Calculated properties

* NiAgIn₄ (space group P4/mmm, #123): DFT (PBEsol) average volume per atom 21 A^3/atom
* CoWMo6 (space group C2/m): HSE03 (remark: not the ground state) net magnetic moment μ 0.3 μB/atom